Simulation summary

Calculations on a B atom (bonded to 3 H, and to O of the surface) of intact adsorbed BH3 on trimethylsilylated α-cristobalite SiO2(101) (2.4 OSiMe3/nm², 2.4 OH/nm²) (surface coverage 0.61 nm⁻²) with PBEsol ΔSCF on r2SCAN+rVV10 geometries (remark: its lab check passed, but had no case like this; one of several forms of this termination; at best metastable, as a reacted form is lower) yield a B 1s binding energy (referenced to the vacuum level of the adsorbate-free surface, calibrated to one measured line) of 194.17 eV.